Simulation summary

AlN, substitutional O impurity at the N site paired with a substitutional Hf impurity at the Al site, charge +1, spin 1/2, about C1 symmetry, nucleus: Al with 4 N at 1.88 to 1.90 Å, 5.32 Å from the atom with the most spin by DD-PBE0 on HSE06 geometries (remark: the isotropic part lacks core polarization) => ²⁷Al Fermi contact coupling A_iso 25.2 MHz, ²⁷Al anisotropic hyperfine constant b (A∥ = a + 2b) 1.68 MHz